Computed values

Q: What does PET-OMat-S (machine-learned potential) give for Cs<sub>2</sub>MnCuI<sub>6</sub> [No. 164] (remark: without LO-TO splitting)?
A: The highest Γ-point phonon frequency is 143 cm-1.